Calculated properties

Si-site vanadium paired with C-site F in 4H-silicon carbide (space group P63mc) (4H polytype, charge +3, spin 1/2, on the quasi-cubic site of C and the quasi-cubic site of Si, about C1 symmetry, nucleus: C with 3 Si at 1.86 to 1.89 Å and 1 V at 1.91 Å, 1.91 Å from the atom with the most spin) was studied in HSE06, where its A_iso(¹³C) equals -15.6 MHz, its dipolar ¹³C hyperfine coupling constant T (A∥ = a_iso + 2T) equals 1.81 MHz, its N↑ − N↓ in the atom's Voronoi cell equals -0.015 electrons, its s-projected spin magnetization within the atom's PAW sphere equals -0.003 electrons and its p contribution to the site's PAW-sphere spin magnetisation equals -0.015 electrons. The reaction Si-C + H2 → Si-H + H-C of one molecule with one Si-C bond in hydrogenated amorphous silicon carbonitride (SiCN:H) with 21% H (modelled as Si46N32C26H28) (at one 2.03 Å bond picked for a low transition state, with the attacked Si bonded to 2 N and 2 C, and the leaving C to 4 Si at angles of 112°, 121° and 131° to the bond, before the molecule comes) was studied in r2SCAN+rVV10 (remark: the glass is a bond-switching model), where its net charge on the attacked Si by Bader partitioning equals 2.72 e and its Bader effective charge of the departing C atom equals -2.41 e. Within DD-PBE0 on HSE06 geometries, Ag on Zn's site next to a vacancy of Zn in wurtzite ZnO (space group P63mc) (charge 0, spin 1/2, about Cs symmetry, nucleus: Zn with 4 O at 1.96 to 1.98 Å, 4.39 Å from the atom with the most spin, mean of 2 alike) (remark: the sign means little, as η is near 1) is found to have a ⁶⁷Zn quadrupolar coupling constant CQ of -2.38 MHz. Within r2SCAN molecular dynamics, one impact of a neutral 25 eV Ar atom on amorphous SiO2 bearing 2.1 trimethylsiloxy (OSiMe3) groups and 2.1 OH groups per nm² (impinging along the normal, aimed 0.1 Å from the highest Si, with the line 1.55 Å from an H atom 1.8 Å over the top and 1.67 Å from an H atom 1.9 Å over the top, surface at 0 K) (remark: not checked against measurements; the total energy wasn't well conserved; one trajectory, not a mean; a learned potential made the glass) is found to have a KE of reflected Ar of 1.65 eV, a fraction of incident energy retained by the reflected Ar of 6.6 %, a kinetic energy of the CH3 ejected from the front of 0.61 eV and a rotational and vibrational kinetic energy of the CH3 ejected from the front (as it comes clear) of 0.29 eV. Li_i–Zn_Si in diamond cubic silicon (space group Fd-3m) (charge 0, spin 1/2, about C1 symmetry, nucleus: Si with 4 Si at 2.36 to 2.37 Å, 7.69 Å from the atom with the most spin) was studied in HSE06 (remark: probably depends on the cell's size; the isotropic part lacks core polarization), where its ²⁹Si HFC Axx (principal value of smallest magnitude) equals -3.83 MHz, its ²⁹Si principal hyperfine coupling constant (intermediate in magnitude) equals -4.27 MHz and its largest-magnitude principal value of the ²⁹Si hyperfine tensor equals -14.5 MHz. Within HISS, nitrogen vacancy near the interface of (1-100)-oriented GaN with Si3N4 (3-coordinated site (all Si) in amorphous Si3N4, 3.5 Å away from interface 2) (remark: one site in one model; shallow levels aren't counted; the defect moves or rebonds away from this site) is found to have a lowest-energy charge state with the Fermi level at the GaN valence band edge of 1 e and a stable charge state at the CBM of GaN of -1 e. Within HSE06, Y_Hf–Nb_Hf in m-hafnium oxide (charge -1, spin 1/2, about C1 symmetry, nucleus: Y with 7 O at 2.17 to 2.36 Å, part of the defect, 3.3 Å from the atom with the most spin) (remark: hardly checked against measurements for such a metal; the isotropic part lacks core polarization) is found to have a smallest-magnitude principal value of the ⁸⁹Y hyperfine tensor of -1.39 MHz, a ⁸⁹Y hyperfine A-tensor eigenvalue of second-largest magnitude of -1.50 MHz and a ⁸⁹Y principal hyperfine coupling constant (largest in magnitude) of -1.95 MHz. K on Al's site in wurtzite AlN (space group P63mc) (charge -1, spin 1/2, about Cs symmetry, nucleus: K with 5 N at 2.29 to 3.10 Å, part of the defect, 2.29 Å from the atom with the most spin) was studied in r2SCAN on HSE06 geometries, where its CQ(³⁹K) equals 5.22 MHz and its N↑ − N↓ in the atom's Voronoi cell equals 0.049 electrons. Within r2SCAN+rVV10, layered hexagonal phase of GaN with an indium cation fraction of 16.7%, constrained to stay flat (wz (0001) in-plane lattice, ε∥ = 0%, 1 SQS, Ga40In8N48) is found to have a volume per cation site of 23.48 Å3, a c/a ratio of 1.600 and an in-plane film stress, averaged over the two in-plane directions (tensile > 0) of -16.9 GPa. Within PBEsol ΔSCF on r2SCAN+rVV10 geometries, a surface Ta atom (bonded to 5 N, and to Cl of the adsorbate; 0.6 Å below the adsorbate-free surface's top heavy atom; one of 4 alike) beside reacted SnCl4 (split into Cl2Sn (on Ta) and 2 × Cl (on Ta)) on clean, distorted cubic TaN(100) surface (adsorbate coverage of 0.65 per nm²) (remark: its lab check passed, but had no case like this; the thin slab distorts; the surface is metastable, as it has a lower form; the slab is probably too thin, so it may be 0.4 eV off; its calibration, in a metal, may not carry over; other products may be lower) is found to have a Ta 4f7/2 BE (vs. EF, one-point calibration to experiment) of 23.86 eV. an isolated Mn adatom on Mo(211) was studied in r2SCAN+rVV10 (remark: the slab's magnetism may be an artefact), where its shortest distance to an Mo atom at the transition state of the lowest-barrier hop equals 2.65 angstrom, its hTS of the easiest hop (zero at the clean surface's outermost atom) equals 1.43 angstrom, its q_Bader(TS), lowest-barrier hop equals 0.27 e and its size of the adatom's Hirshfeld spin moment at the activated state of the easiest hop equals 4.42 μ_B. Within binary-encounter-Bethe (BEB) theory on Hartree-Fock orbitals with an ωB97M-V threshold, gaseous TaF2Cl3 (name: trichlorodifluorotantalum) (remark: not checked against measurements) is found to have an electron collisional ionisation rate coefficient in a Maxwellian plasma with kT_e = 2 eV of 1e-16 m³/s. a Pca2_1 Hf0.5Zr0.5O2 (010) slab in vacuum (6 cation layers) (polar axis c, Hf and Zr in alternate planes, 2×1 cell, bare, doped with 2 N for O and 1 O vacancy per 53 Å² cell, dopants in the outermost cation layer) was studied in one-shot HSE06 on r2SCAN+rVV10 orbitals and geometries (remark: not checked against measurements; the k-mesh can miss a band edge), where its ionisation energy I for the face near the dopant sites equals 7.86 eV, its E_vac − E_VBM at the far surface equals 8.53 eV, its electron affinity of the surface near the dopants equals 3.05 eV, its χ (surface far from the dopants) equals 3.72 eV and its calculated band gap (counting any surface states) equals 4.8 eV. An ordered monolayer of the phosphonic acid C10H6F17O3P (R-PO(OH)2 → RPO3H* + H*, R = 1H,1H,2H,2H-perfluorodecyl, H* on a surface anion) on clean GaN(10-10) surface was studied in BEEF-vdW on rev-vdW-DF2 geometries (remark: not checked against measurements; a small difference, which magnifies errors; at one density or more, protons moved, so the layer isn't quite the equation's product), where its differential reaction energy per molecule from 2.03 to 2.43 molecules/nm² (negative = favorable) equals -5.1 eV and its differential reaction energy per molecule from 2.43 to 3.04 molecules/nm² (negative = favorable) equals -6.5 eV. the formation of solid Mo3Si via 3 MoBr4(g) + 13 SiCl4(g) + 8 H2(g) → Mo3Si(s) + 12 SiBrCl3(g) + 16 HCl(g) was studied in r2SCAN+rVV10//rev-vdW-DF2 (remark: this method missed its lab check, putting depositions too far uphill), where its electronic energy change of the reaction, ΔE equals 6.13 eV, its reaction free energy at 200 °C with each gas at 1 bar equals 2.87 eV, its reaction free energy at 300 °C with each gas at 1 bar equals 2.18 eV and its reaction free energy at 400 °C with each gas at 1 bar equals 1.49 eV. interstitial H near the interface of ZrO2/SiO2 on Si(001) (0.7 Å into the amorphous SiO2 from interface 1, the upper (001) face of Si against SiO2, bonded to 2 Si at charge +1, bonded to 1 Zr at charge -1) was studied in HSE06 (remark: one site in one model; a metastable level; its rebonding leaves an atom further out short of a bond; its depth differs with its charge; this method missed its lab check; includes rebonding), where its vertical CTL (0 → +1) referenced to the Si VBM equals 0.14 eV, its Franck-Condon shift in the final state of the 0 → +1 charge transition equals 0.65 eV and its total mass-weighted displacement, +1/0 equals 8.8 amu^½ Å. An O atom (neighbours Ga at 1.85 Å (which has 4 O), Ga at 1.86 Å (5 O), Ga at 1.92 Å (5 O)) in non-crystalline Ga-Zn oxide of metal composition Ga:Zn = 5:1 (defect-free, melt-quenched sample 5) was studied in LAK ΔSCF on r2SCAN geometries (remark: not checked against measurements; a learned potential made the glass), where its O 1s core-level binding energy shift relative to the O average in the defect-free film equals -0.15 eV. Within optB86b-vdW on r2SCAN geometries, diffusion of interstitial Be in niobium disilicide (space group P6222) (remark: not checked against measurements) is found to have an Em along [100] of 1.67 eV, an activation energy for migration in three dimensions of 1.99 eV and a solution energy at the highest saddle point, relative to bulk Be of 2.92 eV. Mg diffusing by the vacancy mechanism in titanium disilicide (space group Cmcm) (on the Si site, paired with a V_Si, axes a < c < b) was studied in r²SCAN, where its net atomic charge of Mg from Bader analysis, lowest-energy state equals 1.54 e, its Mg magnetic moment in the lowest-energy configuration equals 0 μ_B, its defect-induced volume change upon relaxation, lowest-energy state equals 0.1 Å3, its minimum Mg-Si distance in the ground state equals 2.59 angstrom and its minimum Mg-Ti distance in the ground state equals 2.67 angstrom. the reaction Ni(tmeda)Cl* + Al(CH3)2Cl2* → Ni(tmeda)(CH3)Cl* + Al(CH3)Cl2* on Al-terminated NiAl(100) (tmeda: tetramethylethylenediamine) was studied in RPBE//rev-vdW-DF2 (remark: this method puts whole depositions too far uphill; a bond is so stretched that an adsorbate may be little more than its pieces), where its surface reaction energy ΔE, each adsorbate in its own cell equals 0.18 eV. Ga-substituted diamond (Fd-3m, Ga/(Ga+C) = 1.56%, Ga content 2.8×10²¹ cm⁻³) (neutral dopants arranged periodically, fixed undoped r2SCAN cell, without spin-orbit interaction) was studied in TASK on r2SCAN geometries (remark: not checked against measurements; its carriers are neither clearly free nor bound; the valence band edge is ill-defined), where its calculated average energy of the dopant-induced band in the gap above Ev equals 0.23 eV, its calculated energy of the in-gap impurity band bottom with respect to the valence band edge equals -0.20 eV, its calculated upper limit of the impurity-induced band of gap states above the valence band maximum (VBM) equals 0.65 eV, its electron filling of the in-gap dopant band equals 62 %, its proportion of the impurity-induced gap states residing on gallium equals 18 % and its weight of the in-gap impurity band on the neighbors of Ga equals 27 %. GaN (P63mc) with Sn on 1.39% of the N sites (6.1×10²⁰ cm⁻³) (periodic array of neutral dopants, at the undoped r2SCAN lattice, no spin-orbit coupling) was studied in LAK on r2SCAN geometries (remark: not checked against measurements), where its calculated first moment of the lowest minority-spin in-gap impurity band above the VBM equals 1.38 eV, its calculated bottom of the lowest-lying minority-spin impurity band within the bandgap, relative to the VBM equals 1.34 eV, its calculated upper edge of the lowest minority-spin in-gap impurity band above the VBM equals 1.40 eV, its occupied fraction of the lowest minority-spin defect band inside the band gap equals 100 %, its percentage of the lowest minority-spin impurity band in the gap residing on Sn equals 35 % and its fraction of the lowest minority-spin in-gap impurity band localized on the neighbors of Sn equals 23 %. Within r²SCAN, La diffusing by the vacancy mechanism in Ti2AlC (space group P63/mmc) (replacing aluminum, with an aluminum-site vacancy as its partner) (remark: this method missed its lab check) is found to have an activation energy of diffusion at a fixed vacancy concentration of 0.27 eV. Within r²SCAN, an In atom (bonded to 6 O at 2.09 to 2.42 Å) in non-crystalline In-Zn oxide of metal composition In:Zn = 2:1 (defect-free, melt-quenched sample 7) (remark: such values missed their lab check, which had only other elements; a learned potential made the glass) is found to have a QCC C_Q for In-115 of 218 MHz and an electric field gradient asymmetry parameter of 0.65. Within harmonic transition-state theory on RPBE//rev-vdW-DF2, chlorine transfer from adsorbed SiBr3Cl to the Si-terminated (10-11) surface of hexagonal MoSi2 to form adsorbed SiBr3 (remark: the surface itself rearranges) is found to have a log10(k_rev/s⁻¹) at 300 °C, per site at unit coverages of 0.9 and a log10 of the reaction probability per gas-surface collision at 300 °C of -17.4. Within LAK on r2SCAN geometries, an In atom (bonded to 5 O; 3.97 Å from the defect) at an O vacancy (charge +2; the missing O was bonded to 4 In; nearest metals In at 2.3 Å, In at 2.7 Å, In at 2.7 Å, In at 2.9 Å and In at 3.5 Å) in non-crystalline In-Zn oxide of metal composition In:Zn = 5:1 (remark: such values missed their lab check, which had only other elements; a learned potential made the glass; includes a lasting rearrangement of the glass) is found to have a QCC C_Q for In-115 of -145 MHz. Within r2SCAN+rVV10, the reaction O-H* + (O)2Ti(NMe2)2* → (O)3Ti(NMe2)* + HNMe2 (later ligand exchange; following O-H* + Ti(NMe2)4 → O-Ti(NMe2)3* + HNMe2 and then O-H* + O-Ti(NMe2)3* → (O)2Ti(NMe2)2* + HNMe2; the grafted Ti is bonded to two O of the surface) on anatase TiO2(001) with a terminal hydroxyl coverage of 4.7 OH/nm² (1.28 nm² simulation cell) (remark: this method missed its lab check on barriers; a lower path may exist; the proton has already passed before the step; the starting fragment isn't quite the equation's) is found to have an activation energy referenced to an intermediate of 0.63 eV. Within HSE06-D3(BJ)//r2SCAN+rVV10, the reaction Zr(hfac)3* + F* + Hhfac(g) → Zr(hfac)4* + HF(g) at a top Zr atom (originally bonded to 6 F) on amorphous ZrF4 model (in-plane supercell area: 1.39 nm2) (remark: not checked against measurements; a state may be metastable; crowded by its periodic images; one site of one small amorphous model) is found to have a ΔE of ligand uptake of 0.90 eV. An In atom (bonded to 4 O; to 5 O without the defect; 3.31 Å from the defect) at interstitial H (charge +1; as a hydroxyl; nearest metals Zn at 2.3 Å, Zn at 2.4 Å, Zn at 2.5 Å, Zn at 2.8 Å and In at 3.3 Å) in amorphous In-Zn oxide (In:Zn = 1:3) was studied in HSE06 on r2SCAN geometries (remark: such values missed their lab check, which had only other elements; a learned potential made the glass; includes a lasting rearrangement of the glass), where its QCC C_Q for In-115 equals -257 MHz. nickel at the coincidence interface joining Rh(111) to bcc Ta(110) (1 solute per 0.75 nm², 6:5 surface unit cell match, twist angle 19.5°, Ta strain -0.4% and -2.4%) was studied in RPBE (remark: not checked against measurements; an idealized interface, with no sites tried inside the Ta), where its energy change on moving the solute from a substitutional site in bulk Rh to the most stable segregation site equals -0.08 eV. An O atom (bonded to 2 In and 1 Ga; 3.81 Å from the defect) at interstitial H (charge -1; as a hydroxyl; nearest metals In at 2.5 Å, Ga at 2.7 Å, In at 2.8 Å, In at 2.8 Å and Ga at 2.9 Å) in non-crystalline In-Ga oxide of metal composition In:Ga = 2:1 was studied in HSE06 on r2SCAN geometries (remark: such values missed their lab check; a learned potential made the glass; it may ionize in a larger cell; metals trap two of the electrons, and in HSE06 such forms are almost never as stable as charge +1; includes a lasting rearrangement of the glass), where its NQCC C_Q for ¹⁷O equals 5.64 MHz. Sn_Ge–Bi_Ge in germanium-I (at the measured lattice, charge +1, atom: Sn with 3 Ge at 2.57 Å and 1 Bi at 2.81 Å, part of the defect) was studied in PBEsol ΔSCF on r2SCAN geometries (remark: such values missed their lab check, which had only other elements; one k-point can split like atoms by about 0.3 eV), where its Sn 3d core-level shift with respect to Sn_Ge in the 0 charge state equals 0.33 eV.